(001)-oriented brannerite-type MgV₂O₆ surface / r2SCAN / ionization potential 7.42 eV
(011)-oriented Zn₃Ge₂Se₄S₃ surface [C222₁] / r2SCAN / ionization potential 6.20 eV
(112̄)-oriented Y₅Ta₂O₁₂ surface [C2/m] / r2SCAN+rVV10 / ionization potential 3.02 eV
(221)-oriented CsNO₃ surface [Pnma] / r2SCAN+rVV10 / ionization potential 5.82 eV
(011̄2)-oriented LaAlN₂ surface [P3₁21] / r2SCAN / ionization potential 4.00 eV
(100)-oriented In₂Cr₃O₁₂ surface [Pbcn], without spin polarization / r2SCAN / ionization potential 8.13 eV
Mg2PaN3 [C2/m], (131) surface / r2SCAN / ionization potential 3.59 eV
(010)-oriented vaterite-type DyBO₃ surface [C2/c] / r2SCAN (remark: 4f levels left out) / ionization potential 6.40 eV
(001)-oriented AlTaO₄ surface [C2/m] / r2SCAN+rVV10 / ionization potential 7.18 eV
(110)-oriented InGaAs₂ surface [Pmc2₁] / r2SCAN+rVV10 / ionization potential 5.12 eV
(100)-oriented BaPbO₂ surface [P2₁/c] / r2SCAN / ionization potential 5.10 eV
LiMgTeBr [Pca21], (010) surface / r2SCAN+rVV10 / ionization potential 5.65 eV